Calculated properties

formula, space group, case, method, remark, result
tetragonal P42/nmc ZrO₂ with Ce substituting 6.25% of the cations, -, "coherent with the (001) plane of the polar phase at 0% biaxial strain, in its own most stable orientation, one SQS supercell (Zr₃₀Ce₂O₆₄)", HSE06 on r2SCAN+rVV10 geometries, not checked against measurements, "highest occupied energy level vs. that of the ferroelectric Pca2_1 film, aligned on the anions -0.21 eV; CBM relative to the polar Pca21 film's CBM, anion-aligned 0.08 eV"
"a 4-atom Ni cluster on bare WC(0001), ending in W", -, "lowest form found, unreacted with the surface", r2SCAN+rVV10, this method missed its lab check, Eb/n relative to isolated adatoms (positive = attractive) 0.19 eV; E_detach (one atom to an isolated adatom) 0.22 eV; formation energy per atom relative to the bulk metal 0.11 eV; cluster binding energy per atom with respect to atoms in vacuum (> 0 if bound) 4.74 eV; fragmentation energy into adsorbed clusters of 2 and 2 atoms 0.52 eV
alpha-aluminum oxide, R3̄c, "(N_O + V_O) complex, charge 0, spin 1/2, about C1 symmetry, nucleus: O with 4 Al at 1.85 to 1.97 Å, 3.26 Å from the atom with the most spin", DD-PBE0 on HSE06 geometries, -, ¹⁷O Fermi contact term -14.4 MHz; electron–nuclear dipolar coupling constant T for ¹⁷O (A∥ = A_iso + 2T) -2.98 MHz; ¹⁷O quadrupolar coupling constant CQ 2.27 MHz; net unpaired spin inside the atomic Voronoi polyhedron 0.022 electrons
P42/nmc tetragonal HfO₂ containing 12.5% gallium and 12.5% niobium on the metal sites, -, "zero stress, one Hf₂₄Ga₄Nb₄O₆₄ special quasirandom structure (SQS)", r2SCAN+rVV10, "not checked against measurements; the tetragonal cell is distorted, and is tetragonal only on average", "shortest lattice parameter of the pseudocubic cell 5.005 Å; pseudocubic lattice parameter bpc, with apc ≤ bpc ≤ cpc 5.016 Å; longest pseudocubic axis 5.263 Å"
"aminated monoclinic HfO2(001), with 3.8 bridging NH2 and 3.8 bridging OH per nm²", -, "C atom (in C2H3O2; bonded to 3 H and C) of reacted acetic acid (split into C2H3O2 (on Hf) and H (on N)), coverage 0.95 per nm²", PBEsol ΔSCF on r2SCAN+rVV10 geometries, "not checked against measurements; the surface is metastable, as it has a lower form; other products may be lower", ΔBE(C 1s) vs. C bonded to 3 H and C in AcOH(g) -1.95 eV
reaction SiH₄* + Cl* → SiH₃* + HCl* on Si-terminated tetragonal MoSi₂(112), -, -, r2SCAN+rVV10//rev-vdW-DF2, not checked against measurements, reaction energy for separately adsorbed reactants and products 0.69 eV
alpha-quartz silicon dioxide, -, "Cᵢ center, charge -1, spin 1/2, about C1 symmetry, nucleus: Si with 5 O at 1.64 to 1.84 Å, 3.01 Å from the atom with the most spin", DD-PBE0 on HSE06 geometries, -, net unpaired spin inside the atomic Voronoi polyhedron 0.013 electrons
gaseous NiCl, -, -, PBE0-D3(BJ), -, "permanent dipole moment 4.74 D; highest occupied molecular orbital eigenvalue, ε_HOMO -6.70 eV; theoretical ε_LUMO − ε_HOMO 3.69 eV; zero point energy 2.5 kJ/mol; standard molar entropy at 298 K 242 J/(mol K); strongest IR band position (harmonic) 426 cm⁻¹"